Computed values

FeB-type TiSi (Pnma), (010) surface, 9.1 Å film
functional: r2SCAN
workfunction: 3.94 eV

beta-Sn-type InSb, (100)-oriented surface, film thickness 8.7 Å
functional: PBEsol+D3(BJ)
workfunction: 4.39 eV
measured: InSb (zinc blende, F-43m): work function = 4.77 eV

HfV3 (Cmmm), (010)-oriented surface, film thickness 9.2 Å
functional: PBE
workfunction: 4.21 eV

CoPdGeSi (P4mm), (110)-oriented surface, film thickness 4.6 Å
functional: PBE
workfunction: 4.80 eV

Si3C, (11-20) film, about 8 Å thick
functional: LDA
workfunction: 4.83 eV

TiSb2 (I4/mcm), (101)-oriented surface, film thickness 4.3 Å
functional: r2SCAN
workfunction: 4.55 eV

NbN, (11-20) film, about 9 Å thick, with Zr for the outermost Nb
functional: LDA
workfunction: 3.87 eV

ordered W0.5Mo0.5 (Cmmm), (010)-oriented surface, film thickness 13.5 Å
functional: optB88-vdW
workfunction: 4.50 eV

ordered Ga0.5Al0.5Sb (Cm), (010)-oriented surface, film thickness 8.4 Å
functional: PBE
workfunction: 4.48 eV

CoNiB (Ima2), (010)-oriented surface, film thickness 4.9 Å
functional: r2SCAN
remark: doubtful
workfunction: 4.17 eV

CoFe (Cmmm), (100)-oriented surface, film thickness 4.2 Å
functional: PBEsol
workfunction: 4.06 eV

CuBiOTe (P4/nmm), (100)-oriented surface, film thickness 4.0 Å
functional: PBEsol
workfunction: 3.70 eV